DFT results

With r²SCAN, we obtain for the orthorhombic TaFeAs(111) surface (Pnma) a work function of 4.31 eV.
Calculations on the rhombohedral SnSb3(0001) surface (R-3m) with r2SCAN+rVV10 yield a work function of 4.73 eV.
Calculations on the cubic Pt(211) surface (Fm-3m) with r²SCAN yield a work function of 5.61 eV. Experiment gives Pt (fcc (A1), Fm-3m) a work function of 5.3 eV (thermionic).
Calculations on the tetragonal Fe2GeSi(103) surface (P4/mmm) (spin-restricted) with r²SCAN yield a work function of 4.75 eV.
Calculations on the (113) surface of VWNi6 (P4/mmm) with r²SCAN yield a work function of 4.77 eV.
Calculations on the (321) surface of Tb5Tl3 (I4/mcm) with r²SCAN yield a work function of 3.48 eV.
With r²SCAN, we obtain for the hexagonal LaPd2In(11-20) surface (P63/mmc) a work function of 3.47 eV.
Calculations on the monoclinic AcHg2O(001) surface (P21/m) with r²SCAN yield a work function of 3.45 eV.
With r²SCAN, we obtain for the (010) surface of BaMg5Al2 (Immm) a work function of 3.31 eV.
With r²SCAN, we obtain for the orthorhombic FeIr2(013) surface (Immm) a work function of 5.31 eV.
Calculations on the tetragonal Mg7Pt2Au2(112) surface (I4/mmm) with r²SCAN yield a work function of 3.96 eV.
Calculations on the rhombohedral ScIn2Se4(0001) surface (R-3m) with r2SCAN+rVV10 yield a work function of 3.95 eV.